Task: estimate the r2SCAN+rVV10 result for the reaction AlH2* + F* → Al vacancy + AlH2F(g) at a top Al atom (originally bonded to 6 F) on 6-coordinate surface site on α-AlF₃(01-12) (1.92 nm² cell) (remark: not checked against measurements).
Answer: desorption energy of the etch product 4.89 eV